According to r2SCAN, PbGe$_{5}$SiC in #25 has a volume of 21.1 Å³/atom. At the HISS level, Ag$_{2}$ZnSiSTe$_{3}$ in #8 shows a volume of 27.3 Å³/atom. At the LDA level, ordered Ga$_{0.5}$Al$_{0.5}$As$_{0.25}$P$_{0.5}$Sb$_{0.25}$ in #35 shows a volume of 22.4 Å³/atom. At the HSEsol level, CuHgAs in #186 (remark: doubtful: it relaxed to a cell whose proportions differ from the given one's by over 8%) shows a volume of 20.7 Å³/atom. At the r2SCAN level, MoAu4 in R-3m shows a volume of 17.1 Å³/atom. According to PBEsol, AgCu$_{2}$PSe$_{4}$ in #121 has a volume of 21.2 Å³/atom. According to r2SCAN+rVV10, NiPTe in P3m1 has a volume of 18.1 Å³/atom. According to SCAN+rVV10, ZrWS$_{3}$Se in #156 has a volume of 20.8 Å³/atom.